We ran DFT (PBE) on a neutral tellurium-site vacancy (V(Te)) (next to 3 Cd and 1 Hg) in HgCd2SeTe2 (P3m1, no. 156) (24-atom cell, μi = μi(pure element)) and found that its formation enthalpy is 1.3 eV.